First-principles data

1. tantalum carbide (Ta2C) [P-3m1], vacancy-mediated gold diffusion, occupying the Ta lattice site, associated with a missing Ta atom: r²SCAN magnetic moment of Au (in the lowest state) 0 μB, relaxation volume (in the lowest state) -1.0 Å³, shortest Au-C distance (in the lowest state) 2.55 Å, shortest Au-Ta distance (in the lowest state) 2.74 Å